DFT results

According to DFT (PBEsol), trigonal PdCsRbC₂ in P3m1 has a mean electron effective mass of 0.50 m_e.
According to DFT-LDA, monoclinic ZnMgCd₂S₂Se₂ in Pm has a mean electron effective mass of 0.12 m_e.
At the r2SCAN+D3(BJ) level, AuGaSiSe4 in I-4 shows a mean electron effective mass of 0.17 m_e.
According to DFT (r2SCAN), rhombohedral Zn₅CdMgO₇ in R3m has a mean electron effective mass of 0.21 m_e.
At the TASK level, InAlB2N4 in I-42m shows a mean electron effective mass of 0.34 m_e.
According to LAK, cubic RhPTe in P2₁3 has a mean electron effective mass of 1.67 m_e.
At the OFR2 level, cubic CrMgBa₂O₆ in Fm3̄m shows a mean electron effective mass of 1.02 m_e.
At the r2SCAN+D4 level, cubic Be₄SO₃ in P4̄3m shows a mean electron effective mass of 0.46 m_e.
At the r2SCAN+SOC level, trigonal ZnCaFr₂I₆ in P3̄m1 (remark: doubtful) shows a mean electron effective mass of 0.55 m_e.
According to SCAN+rVV10, ZnIn2SiO6 in R-3 has a mean electron effective mass of 0.26 m_e.
At the TASK level, tetragonal MgBa₂Te₂I₂ in I4/mmm shows a mean electron effective mass of 0.43 m_e.
According to r2SCAN+D3(BJ), monoclinic Ga₂AlInTeSe₃ in Cm (remark: doubtful) has a mean electron effective mass of 0.33 m_e.